The recoil ejection of Cl from the surface of initially clean Al(111) with 4.8 Cl atoms added per nm² (PKA: outermost Cl with 1 Cl–Al bond to the surface, E_PKA = 6.594 eV, direction: outward normal, cell: 0.83 nm², temperature: 0 K, one trajectory) was studied in r²SCAN molecular dynamics, where its magnetic moment within the Cl's atomic spheres (at 9.07 fs) equals 0.00 μB, its magnetic moment within the Cl's atomic spheres (at 19.7 fs) equals 0.00 μB, its magnetic moment within the Cl's atomic spheres (at 32.45 fs) equals 0.00 μB, its magnetic moment within the Cl's atomic spheres (at 45.23 fs) equals 0.32 μB, its magnetic moment within the Cl's atomic spheres (at 63.21 fs) equals 0.42 μB and its magnetic moment within the Cl's atomic spheres (at 80.18 fs) equals 0.43 μB.

Within r²SCAN-D4//ωB97X-D3(BJ), the gas-phase ion-pair formation e⁻ + MoMeCl2 → MoCl2⁻ + CH3⁺ + e⁻ (remark: not checked against measurements) is found to have a thermochemical threshold energy at 0 K of 10.20 eV.

An N atom (in C6H18HfN3; bonded to 2 C and Hf; one of 3 alike) of the adsorbed product of the step Ge-H* + Hf(NMe2)4 → Ge-Hf(NMe2)3* + HNMe2 on dimerized Ge(100) (2×1) with a monolayer of H, one on each dimer atom (coverage = 0.78/nm2) was studied in PBEsol ΔSCF on r²SCAN+rVV10 geometries (remark: its lab check passed, but had no case like this; the product may have lower forms), where its core-level N 1s binding energy (from the vacuum level of the adsorbate-free surface, calibrated to one measured line) equals 403.09 eV.

Within DFT (r2SCAN), the silicon–vacancy pair moving on the zirconium sublattice in monoclinic zirconium dioxide (space group P21/c) (path: the lowest for long-range travel within one plane, charge -4) (remark: a rival form or path lies close; not checked against measurements) is found to have a migration volume (positive if pressure raises the barrier) of -15.7 Å³, a slope of the migration barrier with tensile biaxial strain in the (001) plane of 127 meV/% and a slope of the migration barrier with tensile strain under uniaxial stress along [100] of 23 meV/%.